DFT results

freestanding (001)-oriented tetragonal HfO2 (P42/nmc) thin film with a thickness of 4 cation layers, indexed on a 3.6 × 3.6 × 5.2 Å cell, bare; r2SCAN+rVV10 (remark: the same calculation in HSE06 missed its lab check; it may have no barrier to the lower form; only metastable; the k-mesh can miss a band edge); ionisation energy from the bulk band edge (mean of both faces): 8.18 eV
a free-standing (101) film of 6 cation layers cut from polar orthorhombic (Pca21) Hf0.5Zr0.5O2, polar axis c, Hf and Zr in alternate planes, with 1 × (OH⁻ added on the positive face and H⁺ added on the negative face) per 37 Å² cell; one-shot HSE06 on r2SCAN+rVV10 orbitals and geometries (remark: this method missed its lab check; sensitive to the arrangement of H; the k-mesh can miss a band edge); IP (bulk VBM, P⁺ surface): 7.04 eV; ionisation energy from the bulk band edge (polarisation's negative face): 7.00 eV
freestanding (112)-oriented tetragonal ZrO2 (P42/nmc) thin film with a thickness of 8 cation layers, indexed on a 3.6 × 3.6 × 5.2 Å cell, at -3% biaxial strain, bare; HSE06 on r2SCAN+rVV10 geometries (remark: this method missed its lab check; it may have no barrier to the lower form; only metastable; the k-mesh can miss a band edge); ionisation energy from the bulk band edge (mean of both faces): 7.89 eV